We ran LDA on Cd3Zn2Se2Te3 (space group Imm2) (+1% biaxial strain in the (010) plane) and found that its strain energy E$_s$ is 1.562 meV per atom and its average of the two in-plane principal stresses (tension taken as positive) is 0.867 GPa.
We ran SevenNet-0 (machine-learned potential) on In$_2$Ga$_2$AsSb$_3$ (space group Pmm2, no. 25) (+2% equibiaxial strain in (100)) and found that its strain energy E$_s$ is 4.669 meV per atom and its average of the two in-plane principal stresses (tension taken as positive) is 1.193 GPa.